We ran r2SCAN ΔSCF on r2SCAN+rVV10 geometries on a Ti atom (in C3H8O2Ti; bonded to 2 O, and to 2 O of the surface) of the adsorbed product of the step (O)2Ti(OiPr)2* + H2O → (O)2Ti(OH)(OiPr)* + iPrOH (earlier: Ti(OiPr)4 binds at O-H and loses OiPr as iPrOH, then the grafted group loses OiPr as iPrOH to another O-H) on hydroxylated anatase TiO2(001), with 4.7 terminal OH per nm² (coverage 0.78 per nm²) (remark: not checked against measurements; the real surface's full reconstruction is left out; the product may have lower forms; less sure for a transition metal in a compound) and found that its core-level Ti 2p3/2 binding-energy shift (relative to Ti bonded to 4 O in gaseous Ti(OiPr)4) is 0.48 eV, its initial-state part of the Ti 2p3/2 shift (relative to Ti bonded to 4 O in gaseous Ti(OiPr)4) is 1.38 eV and its final-state (screening) part of the Ti 2p3/2 shift (relative to Ti bonded to 4 O in gaseous Ti(OiPr)4) is -0.90 eV.